Computed values

| crystal | space group | method | result |
|---|---|---|---|
| tetragonal CuGa2 | I4/mcm | r²SCAN | Cu 3d projected DOS at the Fermi level (states/eV per Cu atom) 0.11; Ga 4s projected DOS at the Fermi level (states/eV per Ga atom) 0.091; Ga 4p projected DOS at the Fermi level (states/eV per Ga atom) 0.32 |
| monoclinic Ca2Co3Ge5 | C2/c | r²SCAN | net magnetization 0.00 μ_B/atom |